First-principles data

Calculations on Hf on Si's site next to Zr on Si's site in α-quartz SiO2 (space group P3221) (charge -1, spin 1/2, about C1 symmetry, nucleus: O with 1 Hf at 1.92 Å and 1 Zr at 1.98 Å, 1.98 Å from the atom with the most spin) with r2SCAN on HSE06 geometries (remark: a lower, rearranged state exists; the sign means little, as η is near 1) yield a ¹⁷O quadrupolar coupling constant CQ of 1.40 MHz.

With r2SCAN on HSE06 geometries, we obtain for C on O's site next to Ta on Hf's site in monoclinic HfO2 (space group P21/c) (charge -2, spin 1/2, on the O site with 4 Hf at a mean 2.20 Å, about C1 symmetry, nucleus: O with 2 Hf at 2.03 to 2.11 Å and 1 Ta at 2.08 Å, 2.08 Å from the atom with the most spin) a ¹⁷O quadrupolar coupling constant CQ of -1.54 MHz and a Voronoi spin population of the atom of 0.040 electrons.

Calculations on F on O's site next to N on O's site in HfZrO4 (space group Pc) (polar orthorhombic phase, Hf and Zr in alternate (001) planes, charge -1, spin 1/2, on the O site with 1 Hf and 2 Zr at a mean 2.11 Å and the O site with 2 Hf and 2 Zr at a mean 2.19 Å, about C1 symmetry, nucleus: O with 2 Hf at 2.13 to 2.18 Å and 2 Zr at 2.14 to 2.18 Å, 2.18 Å from the atom with the most spin) with r2SCAN on HSE06 geometries yield a ¹⁷O quadrupolar coupling constant CQ of -0.85 MHz and a Voronoi spin population of the atom of 0.077 electrons.

With r2SCAN on HSE06 geometries, we obtain for Bi on Zr's site in monoclinic ZrO2 (space group P21/c) (charge 0, spin 1/2, about C1 symmetry, nucleus: O with 2 Zr at 2.07 to 2.09 Å and 1 Bi at 2.20 Å, 2.2 Å from the atom with the most spin) (remark: this charge is never the stable one) a ¹⁷O quadrupolar coupling constant CQ of -2.23 MHz and a Voronoi spin population of the atom of 0.077 electrons.

With r2SCAN on HSE06 geometries, we obtain for the S_O–S_O center in β-gallium sesquioxide (space group C2/m) (charge +1, spin 1/2, on the O site with 3 Ga at a mean 1.91 Å and the O site with 3 Ga at a mean 1.91 Å, about Ci symmetry, nucleus: O with 4 Ga at 1.87 to 2.12 Å, 2.88 Å from the atom with the most spin, mean of 2 alike) (remark: this charge is never the stable one) a ¹⁷O quadrupolar coupling constant CQ of -1.81 MHz and a Voronoi spin population of the atom of 0.016 electrons.

Calculations on the Mg_Al–Cu_i center in corundum (aluminum(III) oxide) (charge +1, spin 1/2, about C1 symmetry, nucleus: O with 4 Al at 1.91 to 2.11 Å and 1 Cu at 1.96 Å, 1.96 Å from the atom with the most spin) with r2SCAN on HSE06 geometries yield a ¹⁷O quadrupolar coupling constant CQ of 2.09 MHz and a Voronoi spin population of the atom of 0.078 electrons.